r²SCAN run on beta-Ga2O3 (C2/m), Cr on Ga's site, charge +3, on the Ga site with 4 O at 1.84 to 1.87 Å (remark: such values missed their lab check, which had only other elements) finished: initial-state Ga 2p BE shift vs. the perfect crystal (avg. of 2 atoms, 3.1 Å from defect center) = 1.45 eV, initial-state Ga 2p BE shift vs. pristine bulk (one atom, 3.4 Å from defect center) = 1.05 eV, initial-state Ga 2p BE shift vs. the perfect crystal (avg. of 2 atoms, 3.5 Å from defect center) = 1.24 eV, initial-state Ga 2p BE shift vs. pristine bulk (one atom, 3.6 Å from defect center) = 1.13 eV
r²SCAN run on gallium phosphide, complex of a phosphorus vacancy and silicon at the gallium position, charge 0 (remark: such values missed their lab check, which had only other elements; one k-point can split like atoms by about 0.3 eV) finished: initial-state Ga 2p core-level binding energy shift relative to the pristine crystal, averaged over 2 atoms at 4.0 Å from the defect center (higher value of 2 inequivalent site types at that distance) = 0.10 eV, initial-state P 2p core-level binding energy shift relative to the pristine crystal, averaged over 2 atoms at 4.0 Å from the defect center (lower value of 2 inequivalent site types at that distance) = -0.09 eV, initial-state P 2p core-level binding energy shift relative to the pristine crystal, averaged over 2 atoms at 4.0 Å from the defect center (higher value of 2 inequivalent site types at that distance) = 0.24 eV, initial-state P 2p BE shift vs. pristine bulk (one atom, 4.8 Å from defect center) = 0.23 eV, initial-state Ga 2p BE shift vs. pristine bulk (one atom, 4.9 Å from defect center) = -0.22 eV, initial-state Ga 2p BE shift vs. pristine bulk (one atom, 5.6 Å from defect center) = -0.21 eV
r²SCAN run on gallium antimonide, complex of a hydrogen interstitial and a gallium-on-antimony antisite, charge -1 (remark: such values missed their lab check, which had only other elements; one k-point can split like atoms by about 0.3 eV) finished: initial-state Ga 2p BE shift vs. pristine bulk (one atom, 0.9 Å from defect center) = -1.36 eV, initial-state Ga 2p BE shift vs. pristine bulk (one atom, 2.5 Å from defect center) = -0.35 eV, initial-state Ga 2p BE shift vs. the perfect crystal (avg. of 3 atoms, 2.7 Å from defect center) = -0.72 eV, initial-state Sb 3d BE shift vs. the perfect crystal (avg. of 3 atoms, 4.0 Å from defect center) = -0.13 eV, initial-state Sb 3d BE shift vs. the perfect crystal (avg. of 2 atoms, 4.3 Å from defect center) = -0.24 eV, initial-state Sb 3d BE shift vs. the perfect crystal (avg. of 2 atoms, 4.4 Å from defect center) = -0.24 eV
r²SCAN run on gallium arsenide, complex of an arsenic vacancy and a gallium-on-arsenic antisite, charge -1 (remark: such values missed their lab check, which had only other elements; one k-point can split like atoms by about 0.3 eV) finished: initial-state Ga 2p BE shift vs. pristine bulk (one atom, 3.8 Å from defect center) = 0.26 eV, initial-state Ga 2p BE shift vs. pristine bulk (one atom, 4.1 Å from defect center) = -0.75 eV
r²SCAN run on gallium nitride, tungsten interstitial, charge 0 (remark: such values missed their lab check, which had only other elements; metastable, as the same atoms form a lower defect) finished: initial-state ΔEB(Ga 2p), defective minus perfect crystal, for a single atom 2.3 Å from the defect centre (lower signed value of 2 site types there) = -0.04 eV, initial-state Ga 2p core-level shift (CLS, binding-energy scale) from pristine bulk for one atom in the shell 2.3 Å from the defect center, higher in value of the shell's 2 site classes = 0.02 eV, initial-state Ga 2p BE shift vs. pristine bulk (one atom, 2.5 Å from defect center) = 0.04 eV, initial-state Ga 2p BE shift vs. pristine bulk (one atom, 2.7 Å from defect center) = -0.05 eV, initial-state Ga 2p BE shift vs. the perfect crystal (avg. of 2 atoms, 2.8 Å from defect center) = 0.01 eV, initial-state Ga 2p BE shift vs. pristine bulk (one atom, 3.5 Å from defect center) = -0.04 eV